Calculated properties

When CdPbSe2 (P4/mmm) is calculated with PW91, the average volume per atom is 26.9 Å3/atom.
When the gallium aluminum tin oxide Ga2Al2SnO8 (C2/m) is calculated with PBEsol, the Voigt–Reuss–Hill shear modulus is 74.59 GPa, the Young's modulus E in the Hill approximation is 194.1 GPa, the polycrystalline Poisson's ratio ν (Hill average) is 0.301, the polycrystalline longitudinal sound velocity is 7.234 km/s and the isotropic aggregate V_S is 3.857 km/s.
When the platinum nickel silicide PtNiSi2 (P4mm) is calculated with LDA (VWN), the theoretical band gap E_g is 0.00 eV.
When PbSi5C4Ge2 (R3) is calculated with HSE06@PBE, the theoretical minimum vertical band gap is 0.915 eV.
We ran Stillinger-Weber (force field) on Cd2ZnSSe2 (Cm) (-1% biaxial strain in the (100) plane) and found that its strain-induced change in total energy is 1.888 meV atom⁻¹ and its ⟨σ_∥⟩ (tension positive) is -1.209 GPa.
When MgLaLuS4 (I4mm) is calculated with PBEsol, the electron band mass is 0.70 m_e.
When the Nb-W compound NbW2 (Fmmm) is calculated with MACE-MPA-0 (machine-learned potential), the average volume per atom is 16.7 Å3/atom.
We ran r2SCAN on the mercury copper arsenide HgCuAs (P4/nmm) (at 1.5 GPa) and found that its average volume per atom is 18.1 Å3/atom.
We ran PBE on Pt4GeSi3 (Pm) (-1% biaxial strain in the (001) plane) and found that its average volume per atom is 15.6 Å3/atom.
When CN3Ti4 (C2/m) (+1.6% uniaxial strain along [100]) is calculated with GFN1-xTB (tight binding), the strain-induced change in total energy is 2.297 meV atom⁻¹ and the uniaxial normal stress (compression negative) is 4.673 GPa.
When HfTiSnSiO8 (I-4m2) (at 12 GPa) is calculated with PBEsol, the theoretical minimum vertical band gap is 3.125 eV.
When ZrNbN2 (P-6m2) (+1% biaxial strain in the (0001) plane) is calculated with MACE-MPA-0 (machine-learned potential), the average volume per atom is 11.6 Å3/atom.
When the barium strontium hafnium oxide BaSrHf2O6 (P4/mmm) is calculated with PBEsol, the average volume per atom is 14.0 Å3/atom.
When ordered Sn0.1Si0.4Ge0.5 (I-4) (-1% uniaxial strain along [001]) is calculated with PBEsol, the electron band mass is 0.26 m_e.
We ran MACE-MPA-0 (machine-learned potential) on the titanium tin selenide TiSnSe (P3m1) and found that its ΔE_f is -0.54 eV per atom.
When N8Si5Zr (I-4) is calculated with PET-OMat-S+D3(BJ) (machine-learned potential), the ΔE_f is -1.14 eV per atom.